DFT results

crystal  symmetry  system  experiment  theory  c lattice constant [angstrom]  calculated density [g cm⁻³]  mean nearest-neighbour distance [angstrom]  smallest first-neighbour distance of oxygen [angstrom]  maximum distance from O to its first-shell neighbors [angstrom]  strain perpendicular to the (100) plane [%]
tetragonal BaO2  I4/mmm, tetragonal  -0.8% biaxial strain parallel to (100)  unstrained BaO2 (C11, tetragonal, I4/mmm): a = 3.816, c = 6.851 Å; unstrained BaO2 (tetragonal, I4/mmm): density = 5.43 g/cm³  GGA-PBEsol  6.698  5.906  1.854  1.476  1.476  0.645